| crystal | symmetry | system | functional | remark | result |
|---|---|---|---|---|---|
| TaNbIr | Fmmm | - | DFT-LDA | - | electronic density of states near the Fermi level (within about 0.2 eV) 0.856 states/eV per atom |
| tetragonal FeRu$_4$In$_5$ | P4/mmm | at 10 GPa | r2SCAN meta-GGA | - | electronic density of states near the Fermi level (within about 0.2 eV) 0.839 states/eV per atom; electron spin polarization in an energy window around E$_F$ -25.98 %; largest atomic spin magnetic moment 2.395 μ_B |
| LaCoAlGa | Cmc21 | - | HSE06 hybrid DFT | - | electronic density of states near the Fermi level (within about 0.2 eV) 0.318 states/eV per atom |
| rhombohedral Hg$_4$SnSe$_5$ | R$\bar{3}$m | - | DFT (PBEsol) | doubtful | electronic density of states near the Fermi level (within about 0.2 eV) 0.286 states/eV per atom |
| orthorhombic TaSe$_2$ | Fmm2 | - | rVV10 | - | electronic density of states near the Fermi level (within about 0.2 eV) 0.851 states/eV per atom; Fermi-surface average of v$_F$ 2.502 10⁵ m/s |
| hexagonal UCoAl | P$\bar{6}$2m | - | optB86b-vdW | - | electronic density of states near the Fermi level (within about 0.2 eV) 1.435 states/eV per atom; electron spin polarization in an energy window around E$_F$ 48.06 %; largest atomic spin magnetic moment 1.073 μ_B |
| tetragonal Nb$_2$MnIn | P4/mmm | (001) in-plane biaxial strain of -1% | WC | - | electronic density of states near the Fermi level (within about 0.2 eV) 0.767 states/eV per atom; Fermi-surface average of v$_F$ 3.380 10⁵ m/s |
| orthorhombic UPt | Cmcm | +3.6% (001) biaxial strain, out-of-plane dimension fixed | TM | - | electronic density of states near the Fermi level (within about 0.2 eV) 2.164 states/eV per atom; Fermi-surface average of v$_F$ 1.529 10⁵ m/s; electron spin polarization in an energy window around E$_F$ 45.90 % |
| tetragonal Pb$_2$Cr$_3$As$_2$O$_2$ | I$\bar{4}$m2 | (001) in-plane biaxial strain of -2% | TM | - | electronic density of states near the Fermi level (within about 0.2 eV) 0.582 states/eV per atom; electron spin polarization in an energy window around E$_F$ 47.52 %; largest atomic spin magnetic moment 3.130 μ_B |
| hexagonal Pd$_2$AgCu$_2$In | P$\bar{6}$m2 | - | r2SCAN meta-GGA | - | electronic density of states near the Fermi level (within about 0.2 eV) 0.339 states/eV per atom |
| trigonal Hf$_3$CrAl$_2$C$_2$ | P3m1 | - | BEEF-vdW | doubtful: the average over energy may be far from the value at the Fermi level itself, and can even change the other way | electronic density of states near the Fermi level (within about 0.2 eV) 0.465 states/eV per atom |
| orthorhombic Zr$_2$V$_2$CN$_3$ | Cmmm | lattice fixed to that of Ti$_2$V$_2$CN$_3$ | DFT (PBEsol) | - | electronic density of states near the Fermi level (within about 0.2 eV) 0.481 states/eV per atom |
| cubic TaW$_2$ | Fd$\bar{3}$m | - | HSE06 hybrid DFT | - | electronic density of states near the Fermi level (within about 0.2 eV) 0.531 states/eV per atom; Hill-averaged shear modulus G$_H$ 105.8 GPa; E$_{VRH}$ 281.8 GPa; stiffness matrix element C11 385.5 GPa; stiffness matrix element C12 225.6 GPa; stiffness matrix element C44 127.6 GPa |
| monoclinic VHf$_2$SSe$_5$ | Cm | - | r2SCAN meta-GGA | - | electronic density of states near the Fermi level (within about 0.2 eV) 0.387 states/eV per atom; electron spin polarization in an energy window around E$_F$ 67.31 %; largest atomic spin magnetic moment 1.457 μ_B |
| Hf3Zr3PdSb2 | P-62m | - | DFT (PBEsol) | - | electronic density of states near the Fermi level (within about 0.2 eV) 0.628 states/eV per atom |
| rhombohedral TiNb$_2$MoO$_6$ | R3 | lattice fixed to that of TiV$_2$MoO$_6$ | MS-PBEl | - | electronic density of states near the Fermi level (within about 0.2 eV) 0.222 states/eV per atom; electron spin polarization in an energy window around E$_F$ 80.76 %; largest atomic spin magnetic moment 0.779 μ_B |
| tetragonal MgCoFe$_2$B | P4/mmm | - | vdW-DF | - | electronic density of states near the Fermi level (within about 0.2 eV) 0.868 states/eV per atom; electron spin polarization in an energy window around E$_F$ -78.54 %; largest atomic spin magnetic moment 1.886 μ_B |
| HgCu5 | P4/mmm | - | BEEF-vdW | - | electronic density of states near the Fermi level (within about 0.2 eV) 0.311 states/eV per atom; ΔE relative to P$\bar{6}$2m -7.70 meV atom⁻¹ |
| cubic RuPtP | F$\bar{4}$3m | (110) in-plane biaxial strain of +1% | MGGAC | - | electronic density of states near the Fermi level (within about 0.2 eV) 0.329 states/eV per atom; Fermi-surface average of v$_F$ 8.718 10⁵ m/s |
| trigonal In$_2$AlAs$_2$Sb | P$\bar{3}$m1 | (0001) in-plane biaxial strain of -1% | DFT (PBEsol) | - | electronic density of states near the Fermi level (within about 0.2 eV) 0.457 states/eV per atom; strain energy per atom 1.305 meV atom⁻¹; mean in-plane stress σ$_∥$ (positive = tensile) -0.875 GPa |
| tetragonal Rh$_4$CuAl$_5$ | P4/mmm | (001) in-plane biaxial strain of -2.4% | HSE06 hybrid DFT | doubtful | electronic density of states near the Fermi level (within about 0.2 eV) 0.151 states/eV per atom |
| cubic VNbFe$_4$ | F$\bar{4}$3m | - | DFT (PBEsol) | doubtful | electronic density of states near the Fermi level (within about 0.2 eV) 1.385 states/eV per atom; electron spin polarization in an energy window around E$_F$ -0.29 %; Hill-averaged shear modulus G$_H$ 114.6 GPa; E$_{VRH}$ 291.0 GPa; stiffness matrix element C11 336.9 GPa; stiffness matrix element C12 147.0 GPa |
| orthorhombic FeGaAl | Pmmm | - | PBEsol+SOC | - | electronic density of states near the Fermi level (within about 0.2 eV) 0.729 states/eV per atom; largest atomic spin magnetic moment 0.002 μ_B |
| tetragonal BaTiP$_2$ | P4/nmm | - | HSEsol | - | electronic density of states near the Fermi level (within about 0.2 eV) 0.064 states/eV per atom |
| IrPt4Al5 | P4/mmm | on the lattice of IrCo4Al5 | r2SCAN+rVV10 | - | electronic density of states near the Fermi level (within about 0.2 eV) 0.281 states/eV per atom |
| tetragonal V$_2$CoNiSi$_2$ | P$\bar{4}$m2 | (001) in-plane biaxial strain of +1% | mBEEF | - | electronic density of states near the Fermi level (within about 0.2 eV) 0.496 states/eV per atom; largest atomic spin magnetic moment 0.659 μ_B |
| cubic VMnFeGa | F$\bar{4}$3m | - | MS-B86bl | doubtful | electronic density of states near the Fermi level (within about 0.2 eV) 0.594 states/eV per atom; Fermi-surface average of v$_F$ 2.007 10⁵ m/s; electron spin polarization in an energy window around E$_F$ -92.46 %; largest atomic spin magnetic moment 1.238 μ_B |
| CrFe2Ni5 | I4/mmm | -3% biaxial strain in the (001) plane | DFT-LDA | doubtful | electronic density of states near the Fermi level (within about 0.2 eV) 0.975 states/eV per atom; electron spin polarization in an energy window around E$_F$ -62.69 %; largest atomic spin magnetic moment 2.208 μ_B |
| cubic NbPt$_3$ | Pm$\bar{3}$m | -1.5% strain applied along the [001] axis | r2SCAN+SOC | - | electronic density of states near the Fermi level (within about 0.2 eV) 1.287 states/eV per atom; Fermi-surface average of v$_F$ 2.366 10⁵ m/s; strain energy per atom 2.022 meV atom⁻¹; σ (uniaxial, tension positive) -2.775 GPa |
| RuZn2Cu4 | R3m | - | DFT (PBEsol) | - | electronic density of states near the Fermi level (within about 0.2 eV) 0.507 states/eV per atom |
| monoclinic Ag$_7$Zn$_3$ | C2/m | (001) in-plane biaxial strain of -3% | r2SCAN+D4 | - | electronic density of states near the Fermi level (within about 0.2 eV) 0.233 states/eV per atom; strain energy per atom 10.44 meV atom⁻¹; mean in-plane stress σ$_∥$ (positive = tensile) -3.360 GPa |
| ZrW2HfC4 | C2/m | on the lattice of ZrW2TaC4 | vdW-DF2 | - | electronic density of states near the Fermi level (within about 0.2 eV) 0.317 states/eV per atom |